1. Cs2Mg2Te2Se in C2/m: r²SCAN+rVV10 number of electrons in occupied 4p states per Se atom 5.5, centroid of the occupied Se 4p PDOS (E_VBM = 0) -0.93 eV
2. Ac3InGa5O14 in P321: DFT (r2SCAN) distance between the nearest gallium and oxygen atoms 1.81 Å, distance between the nearest indium and oxygen atoms 2.15 Å, distance between the nearest actinium and oxygen atoms 2.50 Å
3. zinc arsenate in P21/c, monoclinic: DFT (r2SCAN) m* of holes at 18° from the normal to (100) 6.3 m0, b-axis hole effective mass 7.1 m0, mh* (18° from c) 20 m0
4. CaAc2PtO6 in P21/c, monoclinic: DFT (r2SCAN) ΔEf -2.78 eV per atom
5. CuMn2O6 in P-31m: hybrid DFT (HSE06) max. abs. magnetic moment per Mn atom (within atomic spheres) 2.61 μ_B, max. abs. magnetic moment per Cu atom (within atomic spheres) 0.54 μ_B, max. abs. magnetic moment per O atom (within atomic spheres) 0.12 μ_B
6. Sb5Se5S2 in C2/m, monoclinic: r²SCAN+rVV10 reflectivity for light of wavelength 450 nm 51 %, reflectivity for light of wavelength 550 nm 49 %, reflectivity for light of wavelength 633 nm 49 %, reflectivity for light of wavelength 650 nm 49 %
7. Cs2AgCmBr6 in Fm-3m, cubic: r²SCAN+rVV10 magnitude of the Cm spin magnetic moment with spin-orbit coupling 6.55 μ_B
8. Ni2Cu3Zn3 in Pmmm, orthorhombic: DFT (r2SCAN) free-carrier plasma frequency 6.03 eV, rms band velocity at the Fermi level 6.33 ×10⁵ m/s, ρ0 × λ 9.62 ×10⁻¹⁶ Ω m², smallest intraband plasma frequency 5.03 eV, ωp,max 6.81 eV, product of resistivity and electron mean free path along the most favourable axis 8.38 ×10⁻¹⁶ Ω m²
9. Hf2Fe2Al in Cmmm, orthorhombic: DFT (r2SCAN) mean atomic spin moment of iron including its induced spin density 1.62 μ_B
10. (NH4)2S5 in P21/c, monoclinic: r²SCAN+rVV10 mean Bader atomic volume of nitrogen 15.8 Å^3, mean Bader atomic volume of hydrogen 3.0 Å^3, mean Bader atomic volume of sulfur 27.2 Å^3
11. RhOsO4 in Cmmm, orthorhombic: DFT (r2SCAN) (remark: With all its spins parallel, the crystal lies 7.7 meV per spin above this order in r2SCAN, which is far less than in the model. So its spins don't follow the model, and none of these values can be relied on) TCW -55 K
12. Li2SrSiTe4 in I-42m, tetragonal: r²SCAN+rVV10 average electron effective mass 0.34 m0
13. Sr3Rh7Si2 in R-3m, rhombohedral: DFT (r2SCAN) mean Bader atomic volume of strontium 17.2 Å^3, mean Bader atomic volume of rhodium 20.5 Å^3, mean Bader atomic volume of silicon 10.4 Å^3
14. KRaBP2O8 in Cc, monoclinic: DFT (r2SCAN) distance between the nearest boron and oxygen atoms 1.45 Å, distance between the nearest phosphorus and oxygen atoms 1.50 Å, distance between the nearest radium and oxygen atoms 2.73 Å, distance between the nearest potassium and oxygen atoms 2.74 Å
15. BaInIrO6 in P312: DFT (r2SCAN) highest spin moment in any atom-centred sphere 0.70 μ_B
16. Rb2KAlAs2 in Ibam, orthorhombic: r²SCAN+rVV10 centroid of the occupied As 4s PDOS (E_VBM = 0) -9.64 eV, number of electrons in occupied 4p states per As atom 4.4, centroid of the occupied As 4p PDOS (E_VBM = 0) -1.40 eV